Computed values

binary-encounter-Bethe (BEB) theory on G0W0 levels//ωB97X-D3(BJ) predicts that gaseous Se(NHMe)(NEtMe) (name: (ethylmethylamido)(methylamido)selenium) (remark: not checked against measurements) has a total electron-impact ionization cross section at 10 eV of 0.605 Å², a total electron-impact ionization cross section at 12 eV of 1.65 Å², a total electron-impact ionization cross section at 15 eV of 3.85 Å², a total electron-impact ionization cross section at 20 eV of 8.60 Å², a total electron-impact ionization cross section at 30 eV of 15.4 Å² and a total electron-impact ionization cross section at 50 eV of 20.7 Å².

binary-encounter-Bethe (BEB) theory on G0W0 levels//ωB97X-D3(BJ) predicts that gaseous Hf(SiCl3)(NMe2)3 (name: tris(dimethylamido)(trichlorosilyl)hafnium) (remark: not checked against measurements) has a total electron-impact ionization cross section at 10 eV of 0.778 Å², a total electron-impact ionization cross section at 12 eV of 2.61 Å², a total electron-impact ionization cross section at 15 eV of 7.65 Å², a total electron-impact ionization cross section at 20 eV of 17.8 Å², a total electron-impact ionization cross section at 30 eV of 31.8 Å² and a total electron-impact ionization cross section at 50 eV of 42.5 Å².

binary-encounter-Bethe (BEB) theory on G0W0 levels//ωB97X-D3(BJ) predicts that gaseous HfH(NMe2)3 (name: tris(dimethylamido)hydridohafnium) (remark: not checked against measurements) has a total electron-impact ionization cross section at 10 eV of 0.910 Å², a total electron-impact ionization cross section at 12 eV of 2.53 Å², a total electron-impact ionization cross section at 15 eV of 5.72 Å², a total electron-impact ionization cross section at 20 eV of 12.7 Å², a total electron-impact ionization cross section at 30 eV of 22.5 Å² and a total electron-impact ionization cross section at 50 eV of 30.2 Å².

binary-encounter-Bethe (BEB) theory on G0W0 levels//ωB97X-D3(BJ) predicts that gaseous ReO2(NMe2) (name: (dimethylamido)dioxorhenium) (remark: not checked against measurements) has a total electron-impact ionization cross section at 10 eV of 0.301 Å², a total electron-impact ionization cross section at 12 eV of 0.845 Å², a total electron-impact ionization cross section at 15 eV of 2.29 Å², a total electron-impact ionization cross section at 20 eV of 5.64 Å², a total electron-impact ionization cross section at 30 eV of 10.6 Å² and a total electron-impact ionization cross section at 50 eV of 15.0 Å².